Compound; Case; Functional; Remark; Result
O interstitial defect in a low-density amorphous InGaZnO4 network (5.53 g cm⁻³); EF at the CBM, referenced to ½O2; HSE06 (relaxed in HSE06); "a learned potential made the glass; not checked against measurements, and a related check on crystals missed"; "standard deviation of the defect formation energy across sites (q = 0) 0.26 eV; standard deviation of the defect formation energy across sites (q = -1) 0.32 eV; standard deviation of the defect formation energy across sites (q = -2) 0.42 eV"
interstitial H in amorphous In-Ga-Zn oxide (In:Ga:Zn = 1:1:4); Fermi level at the conduction band minimum, against ½H2; DD-PBE0; "a learned potential made the glass; not checked against measurements"; "standard deviation of the defect formation energy across sites (q = +1) 0.23 eV; standard deviation of E_form across sites for q = -1 (only the hydride included at q = -1) 0.32 eV"
oxygen vacancy in amorphous indium–gallium–zinc oxide (In:Ga:Zn atomic ratio 1:4:1); EF at the CBM, referenced to ½O2; r2SCAN; "a learned potential made the glass; not checked against measurements"; standard deviation of the defect formation energy across sites (q = +2) 0.64 eV
substitutional N on the O site in amorphous In-Ga-O (In:Ga = 3:1); EF = EC, with ½N2 and ½O2 as reference states; HISS; "a learned potential made the glass; not checked against measurements, and a related check on crystals missed; a single hole may be bound too weakly"; standard deviation of the defect formation energy across sites (q = 0) 0.21 eV